## Co2Al2Si in P-3m1, compare: elements
DFT-PBEsol results
band gap in PBEsol: 0.00 eV

## Sc3ZrO in Cm, monoclinic, compare: mixture
DFT-PBEsol results
band gap in PBEsol: 0.00 eV